Co3FeSe4 (space group Cm) was studied in r²SCAN+U and HSE06, where its elastic constant (C11) equals 60.2 GPa, its elastic constant (C12) equals 15.6 GPa, its elastic constant (C13) equals 19.7 GPa, its elastic constant (C22) equals 61.0 GPa, its elastic constant (C23) equals 19.2 GPa and its elastic constant (C33) equals 49.7 GPa.
F₄MnZn (space group Pnc2, no. 30) was studied in r²SCAN+U and HSE06, where its elastic constant (C44) equals 42.8 GPa, its elastic constant (C55) equals 23.2 GPa and its elastic constant (C66) equals 38.9 GPa.
Within r²SCAN, AgCdCuS₄Si (space group I4̄, no. 82) is found to have an elastic constant (C16) of -1.0 GPa.
Within r²SCAN, copper(I) tetracyanoborate (space group P4̄3m, no. 215) is found to have an elastic constant (C11) of 74.2 GPa, an elastic constant (C12) of 65.4 GPa and an elastic constant (C44) of 10.4 GPa.
pharmacolite (CaHAsO₄·2H₂O) was studied in r²SCAN+rVV10 and r²SCAN, where its elastic constant (C11) equals 97.2 GPa, its elastic constant (C12) equals 32.1 GPa, its elastic constant (C13) equals 21.4 GPa, its elastic constant (C22) equals 100 GPa, its elastic constant (C23) equals 48.3 GPa and its elastic constant (C33) equals 74.7 GPa.
Within r²SCAN, S₂TeZn₃ (space group Cc, no. 9) is found to have an elastic constant (C11) of 117 GPa, an elastic constant (C12) of 45.9 GPa, an elastic constant (C13) of 36.5 GPa, an elastic constant (C22) of 117 GPa, an elastic constant (C23) of 37.5 GPa and an elastic constant (C33) of 124 GPa.
lithium triniobate (space group Cm, no. 8) was studied in r²SCAN, where its elastic constant (C11) equals 216 GPa, its elastic constant (C12) equals 113 GPa, its elastic constant (C13) equals 51.6 GPa, its elastic constant (C22) equals 303 GPa, its elastic constant (C23) equals 57.2 GPa and its elastic constant (C33) equals 197 GPa.
O₈V₂W (space group Cm, no. 8) was studied in r²SCAN, where its elastic constant (C46) equals 0.2 GPa.
Cd₇Te₈Zn (space group F4̄3m, no. 216) was studied in r²SCAN+rVV10 and r²SCAN, where its elastic constant (C11) equals 55.2 GPa, its elastic constant (C12) equals 38.0 GPa and its elastic constant (C44) equals 20.5 GPa.
Within r²SCAN and HSE06, BaCrO₆Te (space group C2, no. 5) is found to have an elastic constant (C44) of 32.7 GPa, an elastic constant (C55) of 36.6 GPa, an elastic constant (C66) of 38.5 GPa, an elastic constant (C15) of 17.8 GPa, an elastic constant (C25) of -17.4 GPa and an elastic constant (C35) of 1.9 GPa.
Au₂S₄SnSr (space group I222, no. 23) was studied in r²SCAN+rVV10 and r²SCAN, where its elastic constant (C44) equals 2.1 GPa, its elastic constant (C55) equals 15.7 GPa and its elastic constant (C66) equals 6.5 GPa.
huntite-type gadolinium ferroborate was studied in r²SCAN+U and HSE06, where its elastic constant (C11) equals 338 GPa, its elastic constant (C12) equals 188 GPa, its elastic constant (C13) equals 111 GPa, its elastic constant (C33) equals 214 GPa, its elastic constant (C44) equals 50.5 GPa and its elastic constant (C14) equals 28.8 GPa.
O₄SnTi (space group Cm, no. 8) was studied in r²SCAN, where its elastic constant (C11) equals 350 GPa, its elastic constant (C12) equals 95.6 GPa, its elastic constant (C13) equals 149 GPa, its elastic constant (C22) equals 443 GPa, its elastic constant (C23) equals 107 GPa and its elastic constant (C33) equals 351 GPa.
Within r²SCAN and HSE06, Cu2VO3(AsO4) (space group Cm) is found to have an elastic constant (C46) of 19.5 GPa.
AsBaO₆Sb (space group P312, no. 149) was studied in r²SCAN, where its elastic constant (C11) equals 236 GPa, its elastic constant (C12) equals 104 GPa, its elastic constant (C13) equals 53.8 GPa, its elastic constant (C33) equals 132 GPa, its elastic constant (C44) equals 37.6 GPa and its elastic constant (C15) equals 18.2 GPa.
CdMgO₂ (space group Cm, no. 8) was studied in r²SCAN, where its elastic constant (C46) equals 13.9 GPa.
Al₄CdP₄Se (space group R3m, no. 160) was studied in r²SCAN, where its elastic constant (C11) equals 144 GPa, its elastic constant (C12) equals 51.3 GPa, its elastic constant (C13) equals 44.7 GPa, its elastic constant (C33) equals 166 GPa, its elastic constant (C44) equals 33.9 GPa and its elastic constant (C14) equals -11.7 GPa.
Within r²SCAN, CaIn₂O₆Zr (space group R3, no. 146) is found to have an elastic constant (C15) of 6.4 GPa.
Within r²SCAN, CdGe₂P₄Zn (space group I4̄, no. 82) is found to have an elastic constant (C11) of 122 GPa, an elastic constant (C12) of 55.6 GPa, an elastic constant (C13) of 59.3 GPa, an elastic constant (C33) of 117 GPa, an elastic constant (C44) of 60.3 GPa and an elastic constant (C66) of 58.6 GPa.
Within r²SCAN, BCuSSe (space group Cc, no. 9) is found to have an elastic constant (C46) of -1.6 GPa.
IrSe₄Ta (space group Cm, no. 8) was studied in r²SCAN+rVV10 and r²SCAN, where its elastic constant (C46) equals -10.4 GPa.
Within r²SCAN+rVV10 and r²SCAN, Sn2SeS3 (space group Cm) is found to have an elastic constant (C44) of 39.4 GPa, an elastic constant (C55) of 25.9 GPa, an elastic constant (C66) of 16.4 GPa, an elastic constant (C15) of -10.0 GPa, an elastic constant (C25) of -9.0 GPa and an elastic constant (C35) of -32.1 GPa.
AgGaSTe (space group Cc, no. 9) was studied in r²SCAN+rVV10 and r²SCAN, where its elastic constant (C11) equals 84.0 GPa, its elastic constant (C12) equals 40.1 GPa, its elastic constant (C13) equals 49.8 GPa, its elastic constant (C22) equals 87.1 GPa, its elastic constant (C23) equals 52.8 GPa and its elastic constant (C33) equals 68.4 GPa.
Ga₅HO₈ (space group P6₃mc, no. 186) was studied in r²SCAN, where its elastic constant (C11) equals 363 GPa, its elastic constant (C12) equals 158 GPa, its elastic constant (C13) equals 107 GPa, its elastic constant (C33) equals 300 GPa and its elastic constant (C44) equals 56.0 GPa.